CsInP2O7 (space group P21/c), at 300 K by r2SCAN meta-GGA -> lattice thermal conductivity κ_L in the a direction 0.87 W/(m K), phonon thermal conductivity along b 0.83 W/(m K), lattice thermal conductivity κ_l in the c direction 0.97 W/(m K)